TiSi2/In2AsP(001) metal-semiconductor junction
functional: r²SCAN
interfacial energy σ: 1.16 J/m^2

Be/ZnS(110) metal-semiconductor junction
functional: r²SCAN
interfacial energy σ: 1.43 J/m^2

Ru/H-terminated diamond(110) metal-semiconductor junction
functional: r²SCAN
interfacial energy σ: 2.18 J/m^2

MgCu2/AlGaSb2(110) metal-semiconductor junction
functional: r²SCAN
interfacial energy σ: 0.52 J/m^2

Na/ZnS(001) metal-semiconductor junction
functional: r²SCAN
interfacial energy σ: -2.10 J/m^2

V3Si/Si(110) metal-semiconductor junction, with interfacial Ge
functional: r²SCAN
interfacial energy σ: 0.78 J/m^2

Tl/CdZnTe2(001) metal-semiconductor junction
functional: r²SCAN
interfacial energy σ: 0.13 J/m^2

YPd3/O-terminated diamond(001) metal-semiconductor junction
functional: r²SCAN
interfacial energy σ: -3.33 J/m^2

LaPt5 on 4H-SiC(000-1)
functional: r²SCAN
interfacial energy σ: 0.20 J/m^2

CoSi2/AlGaN2(000-1) metal-semiconductor junction
functional: r²SCAN
interfacial energy σ: 1.27 J/m^2

Lu/Si(001) metal-semiconductor junction
functional: r²SCAN
interfacial energy σ: -2.14 J/m^2

TiNiGa/β-Ga2O3(010) metal-semiconductor junction
functional: r²SCAN
interfacial energy σ: -0.03 J/m^2